First-principles data

[LDA] GaIn5P4Sb2 in C222, #21, +1% uniaxial strain along [010]: energy relative to the unstrained cell = 0.441 meV/atom, uniaxial stress, positive in tension = 0.522 GPa
[PBEsol+D3(BJ)] Na3AuO in Pm-3m, +3% biaxial strain in the (001) plane: energy relative to the unstrained cell = 8.585 meV/atom, mean in-plane stress, positive in tension = 2.448 GPa
[GFN1-xTB (tight binding)] zincblende Si0.5Ge0.5, +1.5% uniaxial strain along [110]: energy relative to the unstrained cell = 1.621 meV/atom, uniaxial stress, positive in tension = 1.524 GPa
[rVV10] AuAgS in P2_1/m, #11, +2% biaxial strain in the (100) plane, other dimensions held: energy relative to the unstrained cell = 5.917 meV/atom, mean in-plane stress, positive in tension = 1.935 GPa